Calculated properties

ZnCrF6 (space group R-3), +2.4% uniaxial strain along [0001], other dimensions held / r²SCAN / magnetization M 0.2 μB/atom
manganese hafnium chloride MnHfCl6 (space group R-3, no. 148) / GGA-PBEsol / magnetization M 0.6 μB/atom
Au7Co (space group Fm-3m) / optB86b-vdW (remark: not the ground state) / magnetization M 0.2 μB/atom
CaRuO4F (space group C2/m) / HISS / magnetization M 0.1 μB/atom